Simulation summary

Compound; Symmetry; Method; Remark; Highest-frequency Γ mode without LO–TO splitting [cm^-1]
OsMnSi4; No. 123; HSE06; without LO-TO splitting; 585
Li2BaGeSe2S2; Fmm2; PET-OMAD-S (machine-learned potential); without LO-TO splitting; 374